ordered Sc3In0.5Al0.5 (P4/mmm); DFT-r2SCAN; elastic stiffness constant C11: 112 GPa; elastic stiffness constant C12: 43.3 GPa; elastic stiffness constant C13: 42.9 GPa; elastic stiffness constant C33: 111 GPa; elastic stiffness constant C44: 51.3 GPa; elastic stiffness constant C66: 52.4 GPa
U4C2N (R-3m); DFT-r2SCAN; wavelength at the reflectance minimum: 740 nm; reflectance at the local minimum of the reflection spectrum: 41 %
TiRhAs (F-43m); DFT-r2SCAN; CBM effective mass: 0.67 m₀
CoCr2Se4 (C2/m); DFT-r2SCAN; effective mass of electrons along the crystallographic b axis: 3.0 m₀; m_e*[100]: 11 m₀
AgAl5Se8 (P-42m); r2SCAN+rVV10; zz component of the Ag electric-field-gradient tensor in its principal axis system: -4.34 ×10²¹ V/m²; η of the EFG at Ag: 0.00
Ta2Ru6B (Fm-3m); DFT-r2SCAN; shear modulus: 149 GPa; Young modulus: 383 GPa; Poisson ratio (ν): 0.29; density: 13.2 g/cm^3; inverse volume compressibility: 301 GPa; A^U: 0.29
Mg2ZrSn (P4/mmm); DFT-r2SCAN; product of resistivity and electron mean free path along the least favourable axis: 24.8 ×10⁻¹⁶ Ω m²
La2CoGa6 (Fm-3m); DFT-r2SCAN; net magnetic moment μ: 0.00 μ_B/atom
Y6TaO12 (R-3); DFT-r2SCAN; mean Y Bader volume: 12.4 Å^3; mean Ta Bader volume: 9.2 Å^3; mean O Bader volume: 14.5 Å^3
AgMnOTe (P4/nmm); r2SCAN+SOC; magnetocrystalline anisotropy energy per unit volume: 0.24 MJ/m³; anisotropy energy E_ani: 0.12 meV per magnetic atom
Sc2Ag4In (R-3m); DFT-r2SCAN; E_f: -0.24 eV/atom
Zn8Ga6Al (R-3); DFT-r2SCAN; hyperbolic bandwidth: 0.00 eV; mean imaginary dielectric constant ε₂ due to interband transitions at wavelengths of 800 to 2500 nm: 109
Zr6RhGa (R-3); DFT-r2SCAN; lightness in the CIE L*a*b* color space: 85; CIE 1976 a* coordinate: 0.00; colour coordinate b*: 7; C* (CIELAB color): 7
CeIr3B2 (P6/mmm); DFT-r2SCAN; bare intraband plasma frequency ħω_p: 3.10 eV; lowest principal unscreened plasma frequency: 2.54 eV; solar energy absorption of an opaque layer: 45 %; fraction of daylight transmitted by a 10-nm-thick film: 19 %; hyperbolic bandwidth: 0.00 eV; mean imaginary dielectric constant ε₂ due to interband transitions at wavelengths of 800 to 2500 nm: 29
TlCuMnCl6 (C2); r2SCAN+U+rVV10; m_e* (15° from c*): 2.0 m₀; effective mass of electrons along the crystallographic b axis: 2.6 m₀; electron effective mass at 15° from the a axis: 12 m₀
Y2ScRhAl3Ge2 (Amm2); DFT-r2SCAN; imaginary part of the dielectric constant due to interband transitions at 0.5 eV: 18; imaginary part of the dielectric constant due to interband transitions at 0.75 eV: 8.1; imaginary part of the dielectric constant due to interband transitions at 1 eV: 12; imaginary part of the dielectric constant due to interband transitions at 1.25 eV: 21; imaginary part of the dielectric constant due to interband transitions at 1.5 eV: 20; imaginary part of the dielectric constant due to interband transitions at 2 eV: 19
CaPd2Ag4 (I4/mmm); DFT-r2SCAN; bare intraband plasma frequency ħω_p: 5.00 eV; lowest principal unscreened plasma frequency: 4.39 eV; lowest volume plasmon energy E_p: 7.92 eV; −ε′/ε″ (633 nm): 0.74; solar energy absorption of an opaque layer: 34 %; fraction of daylight transmitted by a 10-nm-thick film: 38 %
Mg3Ni3PdO8 (R-3m); r2SCAN+U shifted to the HSE06 gap; static refractive index n(0): 2.09; electronic part of the relative permittivity (ε_el): 4.36; refractive index at 589 nm: 2.16; long-wavelength Δn: 0.014; Δn(589 nm): 0.011; V_d: 20
LaBiSe (I4/mmm); r2SCAN+rVV10; average volume per atom: 29.4 A^3/atom
Pd12Au3In (P4/mmm); DFT-r2SCAN; net magnetic moment μ: 0.02 μ_B/atom
Ag3Zn2In (Pmmn); DFT-r2SCAN; E_f: -0.01 eV/atom
YbCmS3 (Cmcm); DFT-r2SCAN; magnitude of m_s(Yb) with SOC: 0.63 μB; Cm-site μ_spin magnitude (incl. SO coupling): 6.52 μB; net μ_spin (SOC): 5.98 μB per formula unit
V9Cr3B8 (P2/m); DFT-r2SCAN; calculated energy gap: 0.00 eV
Ba2SrLaO4 (P2/m); DFT-r2SCAN; lightness in the CIE L*a*b* color space: 23; CIE 1976 a* coordinate: 28; colour coordinate b*: -3; C* (CIELAB color): 28